Bi2O2Te (I4/mmm, tetragonal)
functional: PBEsol
formation energy: -0.98 eV per atom

Pt2Pb3S4Se (Cm, monoclinic)
functional: PBEsol
formation energy: -0.35 eV per atom

ordered MnS0.5Se0.5 (P3m1, trigonal)
functional: SevenNet-0 (machine-learned potential)
remark: not the ground state
formation energy: -0.43 eV per atom

AlPtCo (F-43m, cubic)
functional: SevenNet-0 (machine-learned potential)
formation energy: -0.23 eV per atom

Cd6S5Se (P3m1, trigonal)
functional: WC
formation energy: -0.62 eV per atom

Ni2CoB3 (Amm2, orthorhombic)
functional: PBE
formation energy: -0.29 eV per atom

KLaSn2Se6 (P4/mmm)
functional: PET-OMat-S (machine-learned potential)
formation energy: -0.77 eV per atom

HfSi2 (Fm-3m, cubic)
functional: SCAN
formation energy: 0.33 eV per atom

AgAuCu2 (Pmm2, orthorhombic)
functional: SevenNet-0 (machine-learned potential)
formation energy: 0.05 eV per atom

LiRbIBr (R3m, rhombohedral)
functional: SevenNet-l3i5+D3(BJ) (machine-learned potential)
formation energy: -1.68 eV per atom

TaNb4P5 (C2/m)
functional: PET-OMat-S (machine-learned potential)
formation energy: -0.58 eV per atom

Al2Sn (Pnnm, orthorhombic)
functional: vdW-DF
remark: doubtful: it relaxed to a cell whose proportions differ from the given one's by over 8%
formation energy: 0.24 eV per atom